First-principles data

When Pb13In2Nb2S3 (P-6m2) is calculated with r2SCAN, the net magnetization is 0.00 μB/atom.
We ran r2SCAN on SnAuLa (P-6m2) (no spin) and found that its volume is 26.8 Å3/atom.
When MoSiN2 (I-42d) is calculated with r2SCANh, the calculated VBM–CBM gap is 0.32 eV.
We ran r2SCAN+U on Mn2NaF6 (P42nm) and found that its volume is 12.9 Å3/atom.
We ran rev-vdW-DF2 on GeICl (P3m1) and found that its net magnetization is 0.00 μB/atom.
We ran HSE06+D3 on As2Se2S (P21/c) and found that its volume is 23.4 Å3/atom.
When K2AsO2N3 (Ama2) is calculated with r2SCAN+rVV10, the theoretical density is 2.79 g/cm3, the signed distance to the hull of all other phases (positive above) is 182 meV/atom and the cohesive energy Ec is 4.00 eV per atom.
When cotunnite-type PbBr2 is calculated with r2SCAN+rVV10, the bulk modulus is 27 GPa, the shear modulus is 10 GPa and the Young's modulus is 26 GPa.
When MnV3O(OH)10·H2O (P1) is calculated with r2SCAN+U+rVV10, the ΔEf is -1.57 eV per atom.
We ran r2SCAN on Ra2GaO3Cl (P4/nmm) and found that its theoretical density is 7.54 g/cm3, its signed distance to the hull of all other phases (positive above) is 89 meV/atom and its cohesive energy Ec is 4.75 eV per atom.
When FeBr2·2H2O (C2/m) is calculated with r2SCAN+rVV10, the ΔEf is -0.97 eV per atom.
We ran r2SCAN on CuPdMn4 (P4/mmm) and found that its ΔEf is -0.22 eV per atom.